First-principles data

compound & case & method & remark & binding energy to a neighbouring Ru vacancy (positive if they attract) [eV] \\
\hline
Hf on Ru's site in amorphous Ru50Ti50 & mean over sites & RPBE on r2SCAN geometries & not checked against measurements; a learned potential made the glass; only 2 sites gave a value; sites were chosen for an easy hop of the host's atom & -0.21 \\
Hf_Ru substitutional defect in amorphous Ru₃₇Ta₃₇N₂₆ & unweighted average over sites & r²SCAN & not checked against measurements; a learned potential made the glass; some hops differ from the host atom's; only 1 site gave a value; sites were chosen for an easy hop of the host's atom & -0.22 \\